First-principles data

bare Rh(111) surface, surface Rh atom (bonded to 9 Rh, and to 2 C of the adsorbate; 0.2 Å above the adsorbate-free surface's top heavy atom) beside reacted thiophene (rearranged), areal coverage of 1.01 per square nanometer by r²SCAN ΔSCF on r²SCAN+rVV10 geometries (remark: its lab check passed, but had no case like this; other products may be lower) => Rh 3d5/2 core-level binding energy relative to E_F (calibrated against one experimental peak) 307.10 eV, XPS chemical shift of Rh 3d5/2 from the substrate component -0.12 eV, Rh 3d5/2 core-level shift excluding final-state screening, relative to the same line of the substrate -0.35 eV, relaxation contribution to the Rh 3d5/2 chemical shift with respect to the substrate peak 0.23 eV